Computed values

borosilicate glass with four B to 15 Si (modelled as Si30B8O72), reaction B-O + HF → B-F + H-O of one molecule with one B-O bond, at one 1.37 Å bond picked for a low transition state, with the attacked B bonded to 3 O, and the leaving O to 1 B and 1 Si at an angle of 125° to the bond, at the transition state | r²SCAN+rVV10 (remark: the glass is a bond-switching model; the attacked bond doesn't fully break) | q$_{Bader}$(attacked B): 2.44 e | Bader charge on the leaving O atom: -1.57 e | Bader charge of the molecule-derived F: -0.77 e | transferred-H Bader charge: 0.70 e
amorphous SiBCN containing 8 atomic percent hydrogen (modeled as Si$_{28}$B$_{24}$N$_{54}$C$_8$H$_{10}$), reaction B-N + H2O → B-OH + H-N of one molecule with one B-N bond, at one 1.49 Å bond picked as typical, with the attacked B bonded to 2 N and 1 C, and the leaving N to 1 B and 2 Si at angles of 104° and 129° to the bond, in the product | r²SCAN+rVV10 (remark: the glass is a bond-switching model) | q$_{Bader}$(attacked B): 2.23 e | Bader charge on the leaving N atom: -2.01 e | Bader charge of the molecule-derived O: -1.41 e | transferred-H Bader charge: 0.42 e